Computed values

When In on Ga's site next to Mn on Ga's site in wurtzite GaN [P63mc] (charge -1, spin 5/2, about Cs symmetry, nucleus: Ga with 4 N at 1.89 to 1.96 Å, 3.24 Å from the atom with the most spin, mean of 2 alike) is calculated with DD-PBE0 on HSE06 geometries (remark: the isotropic part lacks core polarization), the A_iso(⁶⁹Ga) is 11.0 MHz and the anisotropic part (A∥ − a_iso)/2 of the ⁶⁹Ga hyperfine interaction is 0.60 MHz.

When the N_{As}-Se_{As} complex in GaAs (charge 0, spin 1/2, about Cs symmetry, nucleus: Ga with 1 N at 2.06 Å and 3 As at 2.50 to 2.52 Å, 3.36 Å from the atom with the most spin, mean of 2 alike) is calculated with PBEsol on HSE06 geometries (remark: this charge is never the stable one; the cell is far too small for this state; the isotropic part lacks core polarization), the A_iso(⁶⁹Ga) is 362 MHz and the anisotropic part (A∥ − a_iso)/2 of the ⁶⁹Ga hyperfine interaction is 2.82 MHz.